{"compound": "ZnHg3Te4", "space_group": "I-42m, #121", "system": "(100) slab, 6.4 Å film", "method": "hybrid DFT (HSE06)", "remark": "doubtful: the cells may differ in a second way, such as a distortion that only some of them made, so their differences needn't come from the stated change", "theoretical energy band gap [eV]": 1.86}